Crystal, Symmetry, Method, Formation energy from the elements [eV/atom]
Ag2ZnSnS3Se, #8, LAK, -0.57